Relaxed structures from a DFT study of these cases:
- an inhibitor layer of octylphosphonic acid (bound by OctPO3H2 + OH* → PC8H17O3* + H* + H2O) on amorphous HfO2 with 6.7 OH per nm²
- a full inhibitor layer of octylphosphonic acid (bound by OctPO3H2 + OH* → PC8H17O3* + H* + H2O) on amorphous HfO2 with 6.7 OH per nm²

They can include metastable forms and reference structures, such as a clean host or a free molecule. Learned potentials proposed many of the starting structures, and made any amorphous part.

A slab (H14Hf28O63), relaxed in r2SCAN+rVV10 with the first 49 atoms held:
105
Lattice="11.0452 0 0 -0.3012 10.8186 0 0 0 40" pbc="T T F"
H 3.936 6.808 6
O 4.147 7.473 6.655
H 0.503 1.544 7.021
H 2.618 3.776 7.005
O 1.034 0.885 7.479
O 1.971 3.436 7.627
H 6.892 8.544 7.691
O 1.544 9.102 7.87
O 9.528 8.735 8.066
Hf 3.057 7.979 8.209
H 4.377 10.627 8.22
O 2.018 6.307 8.3
O 4.565 9.685 8.312
O 6.901 8.257 8.61
Hf -0.088 9.996 8.559
O 10.165 4.413 8.75
Hf 2.333 1.742 8.914
O 4.261 1.958 8.916
Hf 1.026 4.792 8.981
H 6.879 6.044 8.958
O 9.872 0.572 9.287
O 6.962 5.309 9.578
O 7.571 2.533 9.751
Hf 8.725 8.243 9.782
O 1.72 0.124 9.932
Hf 5.617 9.168 10.042
O 1.548 3.061 10.13
Hf 8.717 4.309 10.109
O 3.958 7.954 10.117
Hf 5.618 2.347 10.356
O 9.403 6.454 10.389
O 10.53 9.066 10.431
O 5.564 0.263 10.567
Hf 8.797 1.012 10.78
O 7.66 9.826 10.836
O 0.983 5.385 10.872
O 5.046 4.194 10.951
O 6.887 7.56 10.973
O 9.74 2.813 11.216
Hf 6.206 5.764 11.69
O 1.466 8.172 11.661
Hf 0.733 10.249 11.7
Hf -0.152 6.857 11.828
Hf 0.517 3.438 11.92
O 7.726 4.499 11.956
O 4.279 2.079 12.061
O 6.846 1.814 12.203
Hf 3.387 7.977 12.179
O 5.192 9.052 12.168
O 9.957 0.164 12.262
O 0.98 1.478 12.339
O 4.173 6.113 12.328
O 2.797 10.177 12.55
Hf 5.154 0.3 12.634
O 10.298 5.037 12.595
Hf 7.383 8.696 12.744
Hf 4.027 4.005 12.766
O 9.406 8.091 12.791
O 2.09 3.871 13.161
O 6.733 6.885 13.467
O 6.69 10.459 13.488
Hf 7.482 3.125 13.61
O 5.773 4.241 13.608
O 0.45 9.903 13.728
O 0.391 6.87 13.918
Hf 10.79 1.062 13.99
O -0.071 3.154 14.23
O 3.018 8.108 14.241
O 8.86 1.724 14.261
O 4.432 0.151 14.532
Hf 10.225 5.152 14.58
O 8.282 4.697 14.803
Hf 10.157 8.594 14.752
O 7.941 8.763 14.834
Hf 2.248 10.084 14.76
H 5.798 4.863 14.926
O 3.203 5.199 15.015
Hf 7.913 0.128 15.14
O 1.574 1.224 15.07
O 6.564 1.864 15.092
Hf 1.863 3.327 15.162
O 3.903 2.858 15.302
Hf 7.419 6.693 15.376
Hf 1.93 6.801 15.374
O 9.629 10.518 15.393
O 9.459 6.838 15.619
O 0.747 5.048 15.819
O 5.881 5.306 15.844
O 0.994 8.619 15.859
Hf 4.93 1.325 16.086
O 3.117 10.676 16.709
O 6.247 10.701 16.711
Hf 4.188 4.673 16.803
O 6.636 7.645 16.953
H 6.152 9.773 16.999
O 2.351 3.587 17.247
O 2.958 6.455 17.169
H 6.046 7.142 17.535
H 2.515 10.729 17.456
O 5.045 2.803 17.612
H 1.679 4.161 17.634
H 3.161 6.918 17.985
H 5.441 2.808 18.484
O 4.912 5.534 18.489
H 5.653 5.204 18.998

A slab (H14Hf28O63), relaxed in r2SCAN+rVV10 with the first 49 atoms held:
105
Lattice="11.0452 0 0 -0.3012 10.8186 0 0 0 40" pbc="T T F"
H 3.936 6.808 6
O 4.147 7.473 6.655
H 0.503 1.544 7.021
H 2.618 3.776 7.005
O 1.034 0.885 7.479
O 1.971 3.436 7.627
H 6.892 8.544 7.691
O 1.544 9.102 7.87
O 9.528 8.735 8.066
Hf 3.057 7.979 8.209
H 4.377 10.627 8.22
O 2.018 6.307 8.3
O 4.565 9.685 8.312
O 6.901 8.257 8.61
Hf -0.088 9.996 8.559
O 10.165 4.413 8.75
Hf 2.333 1.742 8.914
O 4.261 1.958 8.916
Hf 1.026 4.792 8.981
H 6.879 6.044 8.958
O 9.872 0.572 9.287
O 6.962 5.309 9.578
O 7.571 2.533 9.751
Hf 8.725 8.243 9.782
O 1.72 0.124 9.932
Hf 5.617 9.168 10.042
O 1.548 3.061 10.13
Hf 8.717 4.309 10.109
O 3.958 7.954 10.117
Hf 5.618 2.347 10.356
O 9.403 6.454 10.389
O 10.53 9.066 10.431
O 5.564 0.263 10.567
Hf 8.797 1.012 10.78
O 7.66 9.826 10.836
O 0.983 5.385 10.872
O 5.046 4.194 10.951
O 6.887 7.56 10.973
O 9.74 2.813 11.216
Hf 6.206 5.764 11.69
O 1.466 8.172 11.661
Hf 0.733 10.249 11.7
Hf -0.152 6.857 11.828
Hf 0.517 3.438 11.92
O 7.726 4.499 11.956
O 4.279 2.079 12.061
O 6.846 1.814 12.203
Hf 3.387 7.977 12.179
O 5.192 9.052 12.168
O 9.958 0.164 12.262
O 0.981 1.478 12.338
O 4.172 6.112 12.327
Hf 5.155 0.3 12.634
O 10.297 5.037 12.595
O 2.797 10.178 12.55
Hf 7.384 8.696 12.744
Hf 4.027 4.004 12.768
O 9.407 8.091 12.791
O 2.089 3.872 13.161
O 6.735 6.884 13.467
O 6.691 10.458 13.487
Hf 7.484 3.126 13.609
O 5.775 4.243 13.608
O 0.451 9.904 13.728
O 0.391 6.87 13.917
Hf 10.79 1.062 13.989
O -0.07 3.153 14.227
O 3.019 8.109 14.241
O 8.861 1.724 14.26
O 4.436 0.147 14.531
Hf 10.226 5.151 14.581
O 8.282 4.694 14.809
Hf 10.158 8.595 14.752
O 7.941 8.763 14.835
Hf 2.249 10.084 14.759
H 5.8 4.867 14.92
O 3.204 5.201 15.014
Hf 7.913 0.129 15.14
O 1.573 1.225 15.069
O 6.563 1.862 15.087
Hf 1.863 3.327 15.16
O 3.901 2.856 15.295
Hf 7.421 6.694 15.377
Hf 1.93 6.801 15.373
O 9.629 10.519 15.393
O 9.461 6.838 15.618
O 0.748 5.045 15.82
O 5.882 5.311 15.84
O 0.995 8.621 15.858
Hf 4.929 1.329 16.082
O 3.116 10.684 16.708
O 6.25 10.71 16.716
Hf 4.191 4.68 16.801
O 6.645 7.643 16.958
H 6.154 9.785 17.01
O 2.366 3.582 17.245
O 2.961 6.464 17.164
H 6.053 7.141 17.539
H 2.514 10.743 17.455
O 5.074 2.82 17.596
H 1.695 4.146 17.647
H 3.166 6.925 17.981
H 5.632 2.849 18.375
O 4.912 5.551 18.484
H 5.621 5.209 19.029

A slab (C40H99Hf28O73P5), relaxed in r2SCAN+rVV10 with the first 49 atoms held:
245
Lattice="11.0452 0 0 -0.3012 10.8186 0 0 0 40" pbc="T T F"
H 3.936 6.808 6
O 4.147 7.473 6.655
H 0.503 1.544 7.021
H 2.618 3.776 7.005
O 1.034 0.885 7.479
O 1.971 3.436 7.627
H 6.892 8.544 7.691
O 1.544 9.102 7.87
O 9.528 8.735 8.066
Hf 3.057 7.979 8.209
H 4.377 10.627 8.22
O 2.018 6.307 8.3
O 4.565 9.685 8.312
O 6.901 8.257 8.61
Hf -0.088 9.996 8.559
O 10.165 4.413 8.75
Hf 2.333 1.742 8.914
O 4.261 1.958 8.916
Hf 1.026 4.792 8.981
H 6.879 6.044 8.958
O 9.872 0.572 9.287
O 6.962 5.309 9.578
O 7.571 2.533 9.751
Hf 8.725 8.243 9.782
O 1.72 0.124 9.932
Hf 5.617 9.168 10.042
O 1.548 3.061 10.13
Hf 8.717 4.309 10.109
O 3.958 7.954 10.117
Hf 5.618 2.347 10.356
O 9.403 6.454 10.389
O 10.53 9.066 10.431
O 5.564 0.263 10.567
Hf 8.797 1.012 10.78
O 7.66 9.826 10.836
O 0.983 5.385 10.872
O 5.046 4.194 10.951
O 6.887 7.56 10.973
O 9.74 2.813 11.216
Hf 6.206 5.764 11.69
O 1.466 8.172 11.661
Hf 0.733 10.249 11.7
Hf -0.152 6.857 11.828
Hf 0.517 3.438 11.92
O 7.726 4.499 11.956
O 4.279 2.079 12.061
O 6.846 1.814 12.203
Hf 3.387 7.977 12.179
O 5.192 9.052 12.168
O 9.99 0.19 12.222
O 1.035 1.492 12.41
O 4.226 6.105 12.398
O 2.767 10.087 12.513
O 10.3 5.038 12.616
Hf 5.312 0.357 12.707
Hf 7.403 8.67 12.729
Hf 4.022 3.949 12.761
O 9.413 8.122 12.756
O 2.108 3.966 13.166
O 6.851 6.829 13.406
O 6.795 10.428 13.445
Hf 7.399 3.114 13.649
O 0.417 9.924 13.707
Hf 10.72 1.08 13.939
O 5.634 4.218 13.926
O 0.36 6.892 13.977
O 8.823 1.762 14.179
O -0.028 3.148 14.224
O 2.953 8.018 14.262
O 4.255 0.228 14.434
Hf 10.152 5.126 14.611
Hf 2.27 9.91 14.583
O 6.364 1.629 14.737
Hf 10.124 8.541 14.722
O 8.16 4.728 14.774
H 4.691 6.95 14.813
O 7.902 8.733 14.868
Hf 7.879 0.162 15.222
O 1.506 1.175 15.228
O 3.817 2.865 15.24
Hf 1.817 3.498 15.246
O 3.107 5.251 15.303
O 9.617 10.515 15.347
Hf 7.399 6.726 15.387
O 5.282 6.591 15.491
O 9.436 6.813 15.593
Hf 1.832 6.832 15.749
O 0.691 5.094 15.812
O 0.848 8.684 15.873
Hf 4.921 4.602 16.022
Hf 4.836 1.261 16.087
H 1.299 1.087 16.177
O 5.971 10.506 16.505
O 3.052 10.384 16.589
H 10.439 0.378 16.739
H 6.906 2.846 16.83
O 5.943 2.935 16.81
H 5.962 9.595 16.836
O 8.297 1.467 16.872
O 3.303 7.963 17.035
O 6.703 5.403 17.078
O 9.825 3.494 17.186
O 1.823 3.066 17.294
O 7.093 7.756 17.314
O 10.72 1.1 17.366
P 9.486 2.094 17.604
H 0.895 9.12 17.651
P 2.979 9.286 17.687
O 3.909 4.34 17.802
O 1.476 6.492 17.833
O 3.884 1.792 17.908
P 3.091 3.078 18.155
H 10.543 4.366 18.249
P 6.932 6.498 18.205
O 10.203 7.236 18.318
O 1.55 9.37 18.349
H 9.26 6.813 18.618
P 0.329 6.353 18.804
H 5.079 9.421 18.773
H 4.41 0.051 18.948
O -0.102 4.877 19.04
O 8.142 6.184 19.039
H 4.952 7.461 19.044
C 4.073 9.779 19.011
H 8.975 10.61 18.996
H 4.855 5.737 19.077
C 5.516 6.572 19.317
C 9.149 1.932 19.354
H 7.736 0.315 19.639
H 8.342 2.624 19.612
C 8.816 0.474 19.718
H 10.038 2.282 19.888
C 2.764 3.174 19.9
H 2.202 4.091 20.069
H 2.466 1.045 20.16
H 3.761 3.321 20.332
H 0.979 8.023 20.293
H 1.016 2.001 20.36
C 0.696 6.977 20.447
C 3.693 9.391 20.438
C 2.088 1.984 20.574
H 3.633 8.305 20.551
H 6.412 4.445 20.741
H 9.224 8.805 20.714
H 2.7 9.783 20.675
C 5.9 6.538 20.805
H 2.682 6.233 20.898
H 10.757 6.996 20.932
H 6.898 6.956 20.955
H 5.727 9.639 21.047
C 9.32 0.097 21.102
H 10.396 0.299 21.14
H 5.044 0.247 21.27
H 4.791 4.795 21.319
C 5.835 5.127 21.376
C 1.689 6.276 21.362
H 5.206 7.165 21.374
C 4.738 9.973 21.382
H 1.37 5.242 21.526
H 7.711 9.243 21.47
C 8.785 9.459 21.478
H 8.859 0.747 21.859
C 2.335 2.023 22.082
H 3.412 1.906 22.263
H 1.451 10.798 22.445
H 2.078 3.02 22.464
H 2.054 8.035 22.549
C 1.766 6.988 22.708
H 0.499 1.151 22.795
C 6.299 5.016 22.826
H 9.164 6.983 22.776
H 10.454 9.145 22.803
C 1.577 0.973 22.881
H 7.393 4.971 22.866
C 9.358 9.134 22.852
C 4.578 9.618 22.851
H 5.922 2.899 22.992
H 4.594 8.527 22.971
H 0.759 7.017 23.142
H 3.6 9.951 23.218
H 3.735 6.334 23.276
H 6.657 9.95 23.259
H 6.017 5.929 23.369
C 8.885 7.812 23.44
C 5.681 3.82 23.54
H 4.589 3.92 23.485
H 7.787 7.804 23.474
H 9.089 9.941 23.547
H 5.939 0.506 23.621
C 2.723 6.348 23.702
C 5.69 10.23 23.693
H 2.447 5.297 23.856
H 3.047 0.786 24.442
C 1.966 0.953 24.353
H 1.054 9.735 24.688
H 1.784 1.944 24.79
H 9.204 5.398 24.842
C 9.431 7.557 24.84
H 10.526 7.553 24.807
H 2.963 8.133 24.881
C 6.085 3.675 25.003
C 2.745 7.069 25.044
H 0.145 0.103 25.124
H 7.124 3.329 25.076
H 5.688 8.717 25.219
C 5.672 9.813 25.155
C 0.921 10.717 25.161
H 5.179 1.746 25.32
H 6.063 4.661 25.482
H 7.834 6.265 25.525
C 8.924 6.26 25.453
H 1.743 7.032 25.489
H 9.162 8.399 25.489
H 7.777 10.066 25.457
H 4.755 6.531 25.571
H 4.729 10.13 25.621
H 4.138 3.098 25.687
C 5.169 2.739 25.782
H 7.13 0.653 25.88
C 6.847 10.379 25.942
C 3.756 6.501 26.027
H 3.542 5.439 26.206
H 9.324 6.103 26.457
H 2.435 10.37 26.645
C 1.372 10.638 26.614
H 0.634 8.634 26.987
H 1.597 0.812 27.071
H 4.035 8.297 27.167
C 5.538 2.631 27.255
H 6.559 2.263 27.383
C 3.793 7.245 27.356
C 0.566 9.633 27.425
C 6.854 9.939 27.399
H 10.553 9.908 27.447
H 6.924 8.851 27.476
H 5.48 3.608 27.74
H 4.87 1.951 27.788
H 2.793 7.238 27.803
H 5.797 6.608 27.888
H 5.936 10.247 27.906
H 7.695 10.368 27.947
C 4.799 6.653 28.333
H 0.917 9.57 28.457
H 4.519 5.635 28.613
H 4.87 7.242 29.249
